Calculated properties

compound & space group & method & remark & ΔE$_f$ [eV per atom] \\
\hline
ordered In$_{0.375}$Ga$_{0.125}$Al$_{0.5}$P$_{0.75}$As$_{0.25}$ & #8 & PET-OMAD-S (machine-learned potential) & - & -0.37 \\
ordered Hf$_{0.4}$Zr$_{0.2}$Ti$_{0.4}$N & #44 & DFT-r2SCAN & - & -1.96 \\
delafossite LaCuO$_2$ & #166 & MACE-MPA-0+D3(BJ) (machine-learned potential) & - & -2.45 \\
GeSb$_2$Se$_2$Te$_2$ & #160 & rev-vdW-DF2 & - & -0.16 \\
ordered Mg$_{0.4}$Cd$_{0.4}$Hg$_{0.2}$Te$_{0.2}$Se$_{0.8}$ & #5 & DFT-r2SCAN & - & -0.87 \\
CdMgTe2 & P3m1 & PET-MAD-S 1.6 (machine-learned potential) & - & -0.84 \\
InGaP2 & Amm2 & PET-OMAD-S+D3(BJ) (machine-learned potential) & - & -0.25 \\
NbWC & #156 & MACE-MPA-0 (machine-learned potential) & - & -0.30 \\
Ta$_2$NbWO$_8$ & #47 & rSCAN & doubtful: it includes the strain energy of another functional's geometry & -2.59 \\
In$_6$AlP$_2$As$_5$ & #8 & DFT-r2SCAN & doubtful: it includes the strain energy of another functional's geometry & -0.42 \\
Sc$_2$BiO$_4$Br & #123 & MACE-MPA-0 (machine-learned potential) & - & -2.55 \\
PtGe4 & P4/nbm & DFT-PBE & doubtful: it includes the strain energy of another functional's geometry & -0.07 \\